First-principles data

Q: What does r2SCAN meta-GGA give for KNaLiVS₄ in I4̄?
A: The low-frequency dielectric constant is 9.3.

Q: What does r2SCAN meta-GGA give for HfZrSi₂O₈ in I4̄m2?
A: The low-frequency dielectric constant is 12.0.

Q: What does r2SCAN meta-GGA give for strontium titanium oxide in P2₁/m?
A: The low-frequency dielectric constant is 9.9.
Experiment gives SrTiO3 (perovskite, Pm-3m) a static permittivity of 300 (298 K).

Task: estimate the r2SCAN meta-GGA result for Mg3CdS4 in R-3m.
Answer: low-frequency dielectric constant 17.5

Task: estimate the r2SCAN+D4 result for ZnAlInO4 in Imma.
Answer: low-frequency dielectric constant 10.5

Task: estimate the r2SCAN meta-GGA result for ordered Rb₂S₀.₅Se₀.₅ in P4/mmm ((001) in-plane biaxial strain of -0.5%).
Answer: low-frequency dielectric constant 5.8

Task: estimate the DFT (PBEsol) result for KHBr₂ in I4/mcm.
Answer: low-frequency dielectric constant 7.9

Task: estimate the DFT (PBEsol) result for Al₄P₂AsSb in Amm2 (remark: doubtful).
Answer: low-frequency dielectric constant 11.8

Task: estimate the r2SCAN+D3(BJ)-ATM result for YBiV₂O₈ in I4̄m2.
Answer: low-frequency dielectric constant 21.4

Q: What does r2SCAN meta-GGA give for Li2CdSnSe2Te2 in C2 (on the lattice of Li2CdGeSe2Te2)?
A: The low-frequency dielectric constant is 9.3.

Q: What does r2SCAN meta-GGA give for ilmenite-type LN?
A: The low-frequency dielectric constant is 21.6.
Experiment gives LiNbO3 (R3c) a static permittivity of 28 (single crystal, along polar axis).

Q: What does DFT (PBEsol) give for Ag₂VPO₆ in C2/m (at p = 4 GPa)?
A: The low-frequency dielectric constant is 17.3.